Calculated properties

rev-vdW-DF2//r2SCAN+rVV10 gives the reaction O-Fe(C5H5)* + H2O + H2O → O-Fe(OH)* + CpH + H2O (co-reactant's ligand exchange; following O-H* + FeCp2 → O-Fe(C5H5)* + CpH; the grafted Fe is bonded to one O and one OH of the surface) on α-cristobalite SiO2(101) with 4.9 single silanols per nm² (1.63 nm² cell) (remark: r2SCAN+rVV10 missed its lab check on barriers) an activation barrier (from the adsorbed state) of 1.00 eV, a transition-state energy (relative to the separated reactants) of -0.33 eV, a reverse barrier (from the adsorbed products) of 1.27 eV and an overall barrier (largest rise from any state to a later one, desorption included) of 1.86 eV.

RPBE//r2SCAN+rVV10 gives the reaction Si3H8(g) → Si3H7* + H* (dissociative adsorption) at the two atoms of one dimer (bare Ge and bare Ge) on otherwise H-covered Ge(001)-2×1 (2.56 nm² cell) (remark: r2SCAN+rVV10 missed its lab check on barriers) an activation barrier (from the adsorbed state) of 0.41 eV, a transition-state energy (relative to the separated reactants) of 0.81 eV, a reverse barrier of 1.57 eV and an overall barrier (largest rise from any state to a later one) of 0.81 eV.

rev-vdW-DF2//r2SCAN+rVV10 gives the reaction BCl2* → BCl* + Cl* (decomposition of an adsorbed fragment; the group's Cl moves to a surface Si atom that is two bonds from its site, and its B atom bonds to a surface Ge atom that is two bonds from its site) at the two atoms of one dimer (Si-BCl2 and Si-Cl) on otherwise clean Si0.5Ge0.5(001)-2×1, strained to the lattice of Si (−2.0%) (2.36 nm² cell) (remark: r2SCAN+rVV10 missed its lab check on barriers; a state with two lone dangling bonds may have a lower, spin-polarized form; may be too high, as neighbouring dimers tilt alike at a saddle; one random arrangement of the alloy; the saddle covers only part of the step) an activation barrier of 0.69 eV and a reverse barrier of 0.17 eV.